Calculated properties

crystal  symmetry  case  functional  remark  result
clean TiN(100)  -  reaction IiPr → C9H15N2* + H* (by C-H scission, with the H going to the surface's N; IiPr = 1,3-diisopropylimidazol-2-ylidene), lateral cell area: 1.16 nm²  RPBE//r2SCAN+rVV10  not checked against measurements  reaction energy before product desorption, relative to the separated reactants 1.26 eV
Ru2Si  #62  free-standing 0.45 nm diameter [001] nanowire, 9 atoms per unit cell, composition Ru6Si3, T = 300 K, transport along the wire axis  PBEsol on rescaled r2SCAN geometries  not checked against measurements; partly reconstructed from the ideal cut  Sharvin conductance 1.19 G₀; area-normalized ballistic conductance 0.586 ×10¹⁵ S/m²; conductance per unit cross section relative to bulk in the ballistic limit 1.07; electrical conductivity normalized to the bulk value for the same constant relaxation time 0.986; percentage of ballistic conductance carried by majority-spin electrons 58 %
tetragonal (P42/nmc) Hf0.5Zr0.5O2 with Ti on 6.25% of the cation sites  -  clamped to the polar phase's (111) plane at -1% biaxial strain, in its own lowest orientation, one quasi-random Hf15Zr15Ti2O64 cell  DFT-PBEsol  not checked against measurements; the tetragonal cell is distorted, and is tetragonal only on average  minimum pseudocubic lattice parameter 5.067 Å; intermediate-length cell edge in the pseudocubic setting 5.089 Å; longest pseudocubic lattice parameter 5.214 Å
zinc blende Al0.67Sc0.33N with Ga on 33.3% of the cation sites  -  stress-free, one quasi-random Sc16Al16Ga16N48 cell  r2SCAN+rVV10  -  mean atomic charge of Ga from Bader analysis 1.61 e; mean atomic charge of Sc from Bader analysis 1.87 e; mean atomic charge of Al from Bader analysis 2.48 e; mean atomic charge of N from Bader analysis -1.99 e
gas-phase dissociation Mo(EtCp)(NO)⁻ → Mo(EtCp) + NO⁻  -  -  ωB97M-V//ωB97X-D3(BJ)  not checked against measurements  0 K dissociation energy 4.43 eV
otherwise hydrogen-covered 4H-SiC(000-1)  -  reaction C3H8(g) → CH(CH3)2* + H* (dissociative adsorption) at two neighbouring top atoms (bare C and bare C), 0.98 nm² slab cell  r2SCAN+rVV10  -  transition-state interatomic distance of the C–C bond made in the reaction 3.99 Å; R(H-C) in the transition-state geometry, new bond 1.36 Å; TS bond length of the C–H bond that is cleaved 1.36 Å; lower-bound estimate of the transition structure's imaginary frequency 1455 cm⁻¹
dissociative ionization of gaseous GaOBr into GaBr + O⁺ + 2 e⁻ by electron impact  -  -  CCSD(T)//ωB97X-D3(BJ)  not checked against measurements  thermochemical threshold at 0 K 16.72 eV
amorphous HfO2 bearing 6.7 OH groups per square nanometer  -  N atom (in C8H25N4Sn; bonded to 2 C and Sn; accepting an H bond from O) of reacted Sn(NMe2)4 (turned into C8H25N4Sn (with H from the slab, on Hf and O)), surface concentration Γ = 0.84 nm⁻²  PBEsol ΔSCF on r2SCAN+rVV10 geometries  its lab check passed, but had no case like this; one small patch, and a learned potential made the glass; other products may be lower  N 1s core ionization energy (relative to the vacuum level of the surface with no adsorbate, calibrated using one experimental peak) 402.93 eV
the transition state of the gas-phase silylation ZnCl2 + SiHCl3 → Zn(SiCl3)Cl + HCl  -  singlet path  ωB97X-D3(BJ)  -  magnitude of the imaginary vibrational frequency 92 cm⁻¹; Zn–Cl bond length (additional bond between the reactants) 2.22 Å; Mayer bond order for the additional inter-reactant Zn-Cl bond 0.74; Hirshfeld fragment charge (first reactant) 0.15 e
P at the Σ9 (221)[1-10] symmetric tilt grain boundary in bcc Mo  -  1.12 solute atoms per nm²  DFT-r2SCAN  this method missed its lab check  min. E_seg, E(most stable segregation site) − E(most stable site in bulk Mo) -2.27 eV
an isolated pair of neutral B and Co atoms  -  lowest electronic state found, head-on collision, by centre-of-mass energy  scalar-relativistic PBE0  not checked against measurements  classical turning point at 1000 eV 0.3148 Å; classical turning point at 3000 eV 0.1939 Å
2H-tungsten(IV) selenide  #194  Mg_i defect  DFT-HSE06  a further charge may be stable; a lower state may be missing; this method missed its lab check  max. stable charge state q 2 e; minimum stable charge state 0.00 e
non-crystalline In-Zn oxide of metal composition In:Zn = 2:1  -  Zn atom (bonded to 4 O at 1.94 to 2.07 Å), quenched sample no. 2, free of defects  r2SCAN with semicore states  such values missed their lab check; a learned potential made the glass  ⁶⁷Zn quadrupole coupling constant (C_Q) 19.0 MHz
B substituting for Si at the (112)[1-10] symmetric tilt grain boundary in C11b MoSi2  -  substituting on the most compressed Si site, one solute atom per 0.82 nm²  DFT-r2SCAN  not checked against measurements  segregation energy relative to a substitutional site in bulk MoSi2 (negative = favorable segregation) -0.34 eV
amorphous In-Zn oxide (In:Zn = 1:3)  -  O atom (bonded to 2 In and 2 Zn; 3.14 Å from the defect) at an O vacancy holding one H (charge +1; as H on metal; the missing O was bonded to 2 In and 1 Zn; nearest metals Zn at 1.8 Å, In at 2.1 Å, Zn at 2.7 Å, In at 2.7 Å and Zn at 2.9 Å)  DFT-r2SCAN  such values missed their lab check; a learned potential made the glass; includes a lasting rearrangement of the glass  C_Q (e²qQ/h) of ¹⁷O 3.46 MHz; electric-field-gradient (EFG) asymmetry η 0.21
Hf7P4  #12  -  RPBE//rev-vdW-DF2  not checked against measurements  harmonic Gibbs free energy of formation at 200 °C from solid Hf and black phosphorus -1.021 eV per atom; harmonic Gibbs free energy of formation at 300 °C from solid Hf and black phosphorus -1.017 eV per atom; harmonic Gibbs free energy of formation at 400 °C from solid Hf and black phosphorus -1.012 eV per atom
beta-trisilicon tetranitride  #176  P_Si–P_Si, lowest-energy configuration for each charge state  DFT-HSE06  the pair may not be bound; not checked against measurements  CTL (+2/0) referenced to the valence band edge, cell volume changed hydrostatically by -1.5% 2.943 eV; CTL (+2/0) referenced to the valence band edge, cell volume changed hydrostatically by +1.5% 2.842 eV; CTL (+2/0) referenced to the valence band edge, -2% in-plane biaxial strain on (001) 3.068 eV; CTL (+2/0) referenced to the valence band edge, +2% in-plane biaxial strain on (001) 2.677 eV; defect level E(+2/0) − E_v in the most stable orientation, uniaxially stressed along [100] to -1% strain 2.904 eV; defect level E(+2/0) − E_v in the most stable orientation, uniaxially stressed along [100] to +1% strain 2.860 eV
breaking of the Ge-H bond by aqueous OH⁻ in germanium modeled as the cluster GeH(GeH3)2-H  -  3 additional explicit water molecules, 1 M etchant, direct pathway without an adduct, not the lowest path found  ωB97M-V/C-PCM//B3LYP-D4  this method missed its lab check; ωB97M-V's barriers for Ge and SiGe are far above those from measured etch rates  effective activation Gibbs energy at 25 °C (maximum rise above the lowest preceding minimum, reactants included) 130.6 kJ mol⁻¹
the aqueous cleavage of the Si-N bond of Si(NHSiH3)2(OH)-NHSiH3 (a cluster model of silicon nitride) by HF with H3PO4  -  3 further explicit waters, etchant at 1 mol/L, its parts already together, an alternative to the lowest path found, associative path  r2SCAN-D4/SMD//B3LYP-D4  this method missed its lab check; ωB97M-V's Si-N barriers are far below those from measured etch rates  effective activation Gibbs energy at 25 °C (maximum rise above the lowest preceding minimum, reactants included) 40.0 kJ mol⁻¹
shorted FeCAP made of (001)-oriented Pca21 Hf0.5Zr0.5O2 and (111)-oriented, titanium-terminated TiN electrodes  -  8 cation planes thick, ordered alloy, rock-salt TiN strained to fit the film, abrupt single-domain model, polarization counted from cubic fluorite, with Ti in place of all the outermost cations at its top interface, polarized away from the top interface  TASK on r2SCAN+rVV10 geometries  the same calculation in HSE06 missed its lab check; the film became distorted at an interface  Φ_n (P pointing away from the interface) 1.54 eV; n-type Schottky barrier with polarisation pointing towards the interface 0.62 eV; hole barrier Φ_h at the interface with negative bound polarization charge 3.76 eV; hole SBH at the interface on the head side of the polarization vector 4.68 eV
hydrogenated amorphous silicon carbonitride (SiCN:H) with 39% H (modelled as Si36N22C28H54)  -  one Xe atom, at one cell's lowest site, centred 2.96 Å from the nearest atom of the undisturbed glass, closest contact Xe to H 3.05 Å, at rest  r2SCAN+rVV10  the glass is a bond-switching model  net charge on the Xe atom by Bader partitioning 0.02 e; displacement of the most displaced atom of the amorphous host 0.12 Å; host strain energy 0.01 eV
ordered Hf0.5Zr0.5O2  #7  C_O defect, ferroelectric orthorhombic phase with alternating (001) planes of Hf and Zr, q = +2, at the O site neighboring 2 Hf at 2.12–2.24 Å and 2 Zr at 2.15–2.26 Å  DFT-r2SCAN  -  O Bader charge (one atom, 2.8 Å from the defect center) -1.34 e; Hf Bader charge (one atom, 3.0 Å from the defect center) 2.62 e; O Bader charge (one atom, 3.0 Å from the defect center) -1.34 e; O Bader charge (one atom, 3.1 Å from the defect center) -1.31 e; O Bader charge (one atom, 3.5 Å from the defect center) -1.33 e; Zr Bader charge (one atom, 3.5 Å from the defect center) 2.66 e
Cu2O(100) with 5.6 bridging OH per nm² (a model of copper's native oxide)  -  reaction C4H10O3P* + H2 → BuPO3H2 + H* at a full inhibitor layer of butylphosphonic acid (bound by BuPO3H2 + OH* → PC4H10O3* + H2O; 5.6 per nm²), 1.43 nm² cell, gas at 10 Pa  transition-state theory on r2SCAN+rVV10  this method missed its lab check on layers' densities and losses; a higher saddle may lie on the way; a lower path may exist  log10 of the net rate per site in s⁻¹ at 150 °C, ignoring competing reactions -15.1; log10 of the net rate per site in s⁻¹ at 250 °C, ignoring competing reactions -11.6; log10 of the net rate per site in s⁻¹ at 350 °C, ignoring competing reactions -9.3; log10 of the net rate per site in s⁻¹ at 450 °C, ignoring competing reactions -7.6
NHI⁺ + H + 2e⁻ channel in electron ionization of gaseous NH2I  -  -  ωB97M-V//ωB97X-D3(BJ)  not checked against measurements; a ground state's spin is unsure  thermochemical threshold at 0 K 13.63 eV